Computed values

Q: What does DFT-r2SCAN give for SrGeV2O8 in C2/m, No. 12?
A: The 11 component of the elastic stiffness tensor in Voigt notation is 91.5 GPa, the 12 component of the elastic stiffness tensor in Voigt notation is 48.7 GPa, the 13 component of the elastic stiffness tensor in Voigt notation is 29.1 GPa, the 22 component of the elastic stiffness tensor in Voigt notation is 201 GPa, the 23 component of the elastic stiffness tensor in Voigt notation is 58.3 GPa and the 33 component of the elastic stiffness tensor in Voigt notation is 125 GPa.

Task: estimate the DFT-r2SCAN result for Os2Al3 intermetallic in I4/mmm, No. 139.
Answer: volume-normalised absorption cross-section of a small spherical particle in water over 400–700 nm 7.8 μm²/μm³ and volume-normalised absorption cross-section of a small spherical particle in water over 700–1350 nm 11 μm²/μm³

Task: estimate the r2SCAN+rVV10 result for BaSb2Se4 in Cmcm, No. 63.
Answer: average electron effective mass 0.24 m_e

Q: What does DFT-r2SCAN give for HfCoPtZn in F-43m?
A: The maximum sphere-projected spin moment is 1.58 μ_B.

Task: estimate the DFT-r2SCAN result for Cs2Au2Cd3 intermetallic in C2/m, No. 12.
Answer: cell volume per atom 32.5 Å3/atom

Q: What does DFT-r2SCAN give for CaMg5Au6 intermetallic in P2/m, No. 10?
A: The ρλ product along the least favorable axis is 11.9 ×10⁻¹⁶ Ω m².

Q: What does DFT-r2SCAN give for V8Mn intermetallic in I4/mmm, No. 139?
A: The optical reflectivity R at 450 nm is 53 %, the optical reflectivity R at 550 nm is 57 %, the optical reflectivity R at 633 nm is 58 % and the optical reflectivity R at 650 nm is 58 %.

Q: What does r2SCAN+rVV10 give for barium lanthanum lutetium sulfide (Ba3LaLuS6) in R-3c, No. 167?
A: The electron eff. mass (ab plane) is 4.7 m_e and the electron effective mass along the c axis is 0.49 m_e.

Task: estimate the DFT-r2SCAN result for La4Pt3Ga intermetallic in Pmm2, No. 25.
Answer: nearest-neighbour Pt–Ga distance 2.83 angstrom and nearest-neighbour La–Pt distance 3.02 angstrom

Q: What does DFT-r2SCAN give for barium lanthanum ruthenium oxide (BaLa2RuO7) in P21/c, No. 14?
A: The hole effective mass at 2° from [10−1] is 5.9 m_e, the hole effective mass at 24° from [101] is 27 m_e and the effective hole mass parallel to b is 31 m_e.

Task: estimate the DFT-r2SCAN result for Sc4SnAsSe2 in P2/m, No. 10 (remark: metallic, and in good metals electrons carry most of the heat).
Answer: K/G 1.58, P-wave velocity VP 5.34 km s⁻¹, transverse speed of sound 3.13 km s⁻¹, average speed of sound 3.47 km s⁻¹, Debye temperature 369 K and κph,min 0.83 W/mK

Q: What does DFT-r2SCAN give for lanthanum gold gallium germanide (La2Au3GaGe4) in P-4m2, No. 115?
A: The volume-normalised absorption cross-section of a small spherical particle in water over 400–700 nm is 14 μm²/μm³ and the volume-normalised absorption cross-section of a small spherical particle in water over 700–1350 nm is 4.7 μm²/μm³.